In3GaAl4Sb7As (space group Pm) by MACE-MPA-0 (machine-learned potential) => formation energy -0.16 eV/atom
Hf2TiS5Se, neutral S vacancy (site 3 of 5) in a sheet, cell size N_atoms = 27 by v2-sregTM => computed widest gap near the Fermi level 1.068 eV, computed gap between filled and empty levels 0.000 eV
Ta6PdRhPt4 (space group I4/mmm) by LDA (VWN) => density of states within about 0.4 eV of the Fermi level 0.641 states/eV per atom
LaBiO4, thin (001)-oriented layer, around 10 Å in thickness, indices relative to the ordered structure's axes, outermost O exchanged for Se by HISS => electron affinity 5.32 eV
ordered Ge0.75Si0.25 (space group C2), As substituting for Si (next to 3 Ge and 1 Si), 1 in every 6 substituted by PET-OMat-S (machine-learned potential) => substitution energy -0.14 eV
MgZr3Rh4(11-20) surface (space group R-3m), 6.8-Å-thick slab by HSE03 => work function 4.07 eV
SrTeF6 (space group C2/m) by DFT-HSE06 => volume 22.7 Å³/atom
MoVC2, thin (10-10)-oriented layer, roughly 10 Å in thickness, outermost C sites occupied by Ge by HISS => work function 5.35 eV
MnRh2Ga(110) surface (space group Fm-3m), 10.6-Å-thick slab by WC => magnetic moment 1.06 μB/atom
In3AlAs2Sb2 (space group R3m), Ga substituting for In (next to 1 As and 3 Sb), 1 in every 12 substituted by DFT (LDA) (remark: doubtful: it includes the strain energy of another functional's geometry) => substitution energy -0.24 eV
CuInSiO4 (space group Imma), Bi substituting for Si, 1 in every 6 substituted by SCAN+rVV10 => net spin moment of the cell 0.999 μB, largest spin moment on one atom 0.394 μB
BaMg2P2O8(10-11) surface (space group P-3), 12.0-Å-thick slab by HISS => computed band gap 6.81 eV
V2Ti2O7 (space group P-1), (010) surface, 10.0 Å film by DFT-r2SCAN => ionization potential 5.56 eV
SnPt3S8 (space group P2/m), two-dimensional (2D) nanosheet, 1-layer by HLE17 => ionization potential 7.83 eV
Cu4O3 (space group I41/amd), Cd substituting for Cu (4-fold site), 1 in every 16 substituted by AM05 => density of states within about 0.4 eV of the Fermi level 0.448 states/eV per atom, spin polarisation near the Fermi level 0.89 %, net spin moment of the cell 0.665 μB, largest spin moment on one atom 0.153 μB
MoRu4Al3(100) surface (space group I4/mmm), 4.2-Å-thick slab by DFT-HSE06 (remark: doubtful: it includes the strain energy of another functional's geometry) => surface energy 2.75 J/m2
CaY2Au2AgIn3 (space group Imm2) by r2SCAN+SOC => formation energy -0.76 eV/atom
Y3Pt2Ni, thin (110)-oriented layer, roughly 12 Å in thickness, corresponding to a {110} face of the cubic parent by SG4 => work function 3.17 eV
V3Te2 (space group I4/mmm) by MS-PBEl (remark: doubtful: it includes the strain energy of another functional's geometry) => formation energy -0.25 eV/atom
BeZn2Te3 (space group P3m1), (11-20) surface, 6.3 Å film by MACE-MPA-0 (machine-learned potential) => surface energy 0.22 J/m2
PtPdSi (space group Pnma), neutral Pd vacancy, cell size N_atoms = 24 by r2SCAN+SOC => density of states within about 0.4 eV of the Fermi level 0.216 states/eV per atom
TiTaZnC, (11-20) film, about 9 Å thick (on the ordered crystal's own axes), with Zr for the outermost Ti by HSE12s+SOC => density of states within about 0.2 eV of the Fermi level 0.407 states/eV per atom
Ca2Pd2TeSeO12 (space group C2) by HISS => volume 12.2 Å³/atom
Ti5In2Sb(100) surface (space group I4/mmm), 10.4-Å-thick slab by DFT-HSE06 => work function 4.16 eV